Crystal & Space group & Case & Method & Result \\
\hline
ε-GaSe (0001)/trigonal La$_{2}$O$_{3}$ (0001) stack & - & - & r²SCAN+rVV10 & separation work 0.422 J/m2; shortest interfacial contact distance 3.38 angstrom; interface dipole potential -0.151 eV \\
RbNdO$_{2}$ (0001)/SnSe (100) (Pnma) stack & - & - & r²SCAN+rVV10 & separation work 0.246 J/m2; shortest interfacial contact distance 3.65 angstrom; interface dipole potential -1.91 eV \\
InAs/In$_{x}$Al$_{1-x}$As (x = 0.3125) heterostructure, strained to InP (001) & - & - & HSE06 + SOC & conduction band offset of In$_{0.3125}$Al$_{0.6875}$As with respect to InAs 0.961 eV; valence band offset of InAs with respect to In$_{0.3125}$Al$_{0.6875}$As 0.429 eV; calculated E$_{g}$(InAs) 0.319 eV; calculated E$_{g}$(In$_{0.3125}$Al$_{0.6875}$As) 1.71 eV \\
ZnTe (110)/Zn$_{2}$SnO$_{4}$ (010) [spinel (110)] stack & - & - & r²SCAN+rVV10 with HSE06 band edges & valence band offset of ZnTe with respect to Zn$_{2}$SnO$_{4}$ 2.27 eV; conduction band offset of ZnTe with respect to Zn$_{2}$SnO$_{4}$ 1.49 eV \\
BaZrO$_{3}$ (110)/SiB$_{3}$ (010) stack & - & - & r²SCAN+rVV10 & separation work 1.96 J/m2; shortest interfacial contact distance 1.68 angstrom; interface dipole potential -1.29 eV \\
hexagonal YNiAl & #189 & partner: Mg(0001) & r²SCAN & r2SCAN work of adhesion to Mg(0001) 1.78 J/m2 \\
F-43m CdTe(110) on Pa-3 MgSe2(110), fit 2 & - & - & r²SCAN+rVV10 & separation work 0.760 J/m2; shortest interfacial contact distance 2.77 angstrom; interface dipole potential 0.164 eV \\
NiAl (110)/TaB (010) stack & - & - & r²SCAN+rVV10 & separation work 4.34 J/m2; shortest interfacial contact distance 2.13 angstrom; contact potential 0.494 eV \\